When holes in the valence band of gamma-yttrium disilicate is calculated with r²SCAN with spin–orbit coupling, the Seebeck coefficient at 300 K and a carrier concentration of 1e+18 cm⁻³ is 660 uV/K, the Seebeck coefficient at 300 K and a carrier concentration of 1e+19 cm⁻³ is 463 uV/K, the Seebeck coefficient at 300 K and a carrier concentration of 1e+20 cm⁻³ is 274 uV/K and the Seebeck coefficient at 300 K and a carrier concentration of 1e+21 cm⁻³ is 125 uV/K.
We ran HSE06 with spin–orbit coupling on conduction electrons in AgAuTe (C2/m, monoclinic) and found that its Seebeck coefficient at 300 K and a carrier concentration of 1e+18 cm⁻³ is 5 uV/K, its Seebeck coefficient at 300 K and a carrier concentration of 1e+19 cm⁻³ is 5 uV/K, its Seebeck coefficient at 300 K and a carrier concentration of 1e+20 cm⁻³ is 4 uV/K and its Seebeck coefficient at 300 K and a carrier concentration of 1e+21 cm⁻³ is -10 uV/K.
When conduction electrons in La2SnO5 (Pnma, orthorhombic) is calculated with r²SCAN with spin–orbit coupling, the Seebeck coefficient at 300 K and a carrier concentration of 1e+18 cm⁻³ is -400 uV/K, the Seebeck coefficient at 300 K and a carrier concentration of 1e+19 cm⁻³ is -211 uV/K and the Seebeck coefficient at 300 K and a carrier concentration of 1e+20 cm⁻³ is -67 uV/K.
When conduction electrons in TmAgSn (P63mc, hexagonal) is calculated with HSE06 hybrid DFT, the Seebeck coefficient at 300 K and a carrier concentration of 1e+18 cm⁻³ is -11 uV/K, the Seebeck coefficient at 300 K and a carrier concentration of 1e+19 cm⁻³ is -11 uV/K, the Seebeck coefficient at 300 K and a carrier concentration of 1e+20 cm⁻³ is -11 uV/K and the Seebeck coefficient at 300 K and a carrier concentration of 1e+21 cm⁻³ is -11 uV/K.
We ran r²SCAN with spin–orbit coupling on conduction electrons in As2TeSe2 (R-3m, rhombohedral) (remark: The undoped crystal's own electrons and holes change the coefficient by 10 μV/K or more up to 10¹⁹ per cm³ at 600 K and up to 10¹⁹ at 900 K, and the second set's often at heavier doping and lower temperature too. Those values hang on the gap, and on giving electrons and holes the same relaxation time. r2SCAN usually makes a gap too narrow. HSE06 gives these bands a gap of 0.52 eV) and found that its Seebeck coefficient at 300 K and a carrier concentration of 1e+18 cm⁻³ is -337 uV/K, its Seebeck coefficient at 300 K and a carrier concentration of 1e+19 cm⁻³ is -162 uV/K, its Seebeck coefficient at 300 K and a carrier concentration of 1e+20 cm⁻³ is -79 uV/K and its Seebeck coefficient at 300 K and a carrier concentration of 1e+21 cm⁻³ is -32 uV/K.
When electrons in Sn3SeS3 (P21/m) is calculated with r²SCAN with spin–orbit coupling (remark: The undoped crystal's own electrons and holes change the coefficient by 10 μV/K or more up to 10¹⁹ per cm³ at 300 K, up to 10²⁰ at 600 K and up to 10²⁰ at 900 K, and the second set's often at heavier doping and lower temperature too. Those values, of which some even have their sign reversed, hang on the overlap, and on giving electrons and holes the same relaxation time. r2SCAN can close a real gap. HSE06 gives these bands a gap of 0.20 eV), the Seebeck coefficient at 300 K and a carrier concentration of 1e+18 cm⁻³ is 32 uV/K, the Seebeck coefficient at 300 K and a carrier concentration of 1e+19 cm⁻³ is -15 uV/K, the Seebeck coefficient at 300 K and a carrier concentration of 1e+20 cm⁻³ is -120 uV/K and the Seebeck coefficient at 300 K and a carrier concentration of 1e+21 cm⁻³ is -61 uV/K.
We ran r²SCAN with spin–orbit coupling on conduction electrons in RbVO2(SO4)·3H2O (P21, monoclinic) (remark: The electrons are so heavy that they may hop rather than move in bands, which the calculation assumes) and found that its Seebeck coefficient at 300 K and a carrier concentration of 1e+18 cm⁻³ is -760 uV/K, its Seebeck coefficient at 300 K and a carrier concentration of 1e+19 cm⁻³ is -561 uV/K, its Seebeck coefficient at 300 K and a carrier concentration of 1e+20 cm⁻³ is -363 uV/K and its Seebeck coefficient at 300 K and a carrier concentration of 1e+21 cm⁻³ is -164 uV/K.
When conduction electrons in K2PtC2 (P-3m1, trigonal) is calculated with r²SCAN with spin–orbit coupling (remark: The undoped crystal's own electrons and holes change the coefficient by 10 μV/K or more up to 10¹⁸ per cm³ at 600 K and up to 10¹⁹ at 900 K, and the second set's often at heavier doping and lower temperature too. Those values hang on the gap, and on giving electrons and holes the same relaxation time. r2SCAN usually makes a gap too narrow. HSE06 gives these bands a gap of 1.32 eV), the Seebeck coefficient at 300 K and a carrier concentration of 1e+18 cm⁻³ is -471 uV/K, the Seebeck coefficient at 300 K and a carrier concentration of 1e+19 cm⁻³ is -277 uV/K, the Seebeck coefficient at 300 K and a carrier concentration of 1e+20 cm⁻³ is -110 uV/K and the Seebeck coefficient at 300 K and a carrier concentration of 1e+21 cm⁻³ is -31 uV/K.
When conduction electrons in Ag3InAl2Se6 (I-4, tetragonal) is calculated with HSE06 with spin–orbit coupling, the Seebeck coefficient at 300 K and a carrier concentration of 1e+18 cm⁻³ is -258 uV/K, the Seebeck coefficient at 300 K and a carrier concentration of 1e+19 cm⁻³ is -96 uV/K and the Seebeck coefficient at 300 K and a carrier concentration of 1e+20 cm⁻³ is -25 uV/K.
We ran r²SCAN with spin–orbit coupling on conduction electrons in ThRh2B2C (I4/mmm, tetragonal) (remark: The undoped crystal's own electrons and holes change the coefficient by 10 μV/K or more up to 10²¹ per cm³ at 300 K, up to 10²¹ at 600 K and up to 10²¹ at 900 K, and the second set's often at heavier doping and lower temperature too. Those values, of which some even have their sign reversed, hang on the overlap, and on giving electrons and holes the same relaxation time. r2SCAN can close a real gap) and found that its Seebeck coefficient at 300 K and a carrier concentration of 1e+18 cm⁻³ is 1 uV/K, its Seebeck coefficient at 300 K and a carrier concentration of 1e+19 cm⁻³ is 1 uV/K, its Seebeck coefficient at 300 K and a carrier concentration of 1e+20 cm⁻³ is 1 uV/K and its Seebeck coefficient at 300 K and a carrier concentration of 1e+21 cm⁻³ is -3 uV/K.
We ran r²SCAN with spin–orbit coupling on holes in BaCu2SnS4 (P3121) (remark: The undoped crystal's own electrons and holes change the coefficient by 10 μV/K or more up to 10¹⁹ per cm³ at 900 K, and the second set's often at heavier doping and lower temperature too. Those values, of which some even have their sign reversed, hang on the gap, and on giving electrons and holes the same relaxation time. r2SCAN usually makes a gap too narrow. HSE06 gives these bands a gap of 1.60 eV) and found that its Seebeck coefficient at 300 K and a carrier concentration of 1e+18 cm⁻³ is 516 uV/K, its Seebeck coefficient at 300 K and a carrier concentration of 1e+19 cm⁻³ is 323 uV/K, its Seebeck coefficient at 300 K and a carrier concentration of 1e+20 cm⁻³ is 152 uV/K and its Seebeck coefficient at 300 K and a carrier concentration of 1e+21 cm⁻³ is 59 uV/K.
When holes in the valence band of AgCd2GaTe4 (I-42m, tetragonal) is calculated with HSE06 with spin–orbit coupling, the Seebeck coefficient at 300 K and a carrier concentration of 1e+18 cm⁻³ is 436 uV/K, the Seebeck coefficient at 300 K and a carrier concentration of 1e+19 cm⁻³ is 252 uV/K, the Seebeck coefficient at 300 K and a carrier concentration of 1e+20 cm⁻³ is 105 uV/K and the Seebeck coefficient at 300 K and a carrier concentration of 1e+21 cm⁻³ is 31 uV/K.